An F atom (in ClF2; bonded to Cl; F-Cl 1.65 Å) of reacted ClF3 (split into ClF2 (on O) and F (on Hf)) on fluorine-terminated m-HfO₂(001) with a bridging F density of 7.6 nm⁻² (adsorbed at an areal density of 0.95/nm²) was studied in HSE06 ΔSCF on r2SCAN+rVV10 geometries (remark: not checked against measurements; one of several forms of this termination; the surface is metastable, as it has a lower form; other products may be lower; less sure, as electrons probably drifted into a level that the hole pulls down), where its ΔBE F 1s vs. gaseous ClF₃ reference averaged over 3 F atoms bonded to Cl equals -0.35 eV.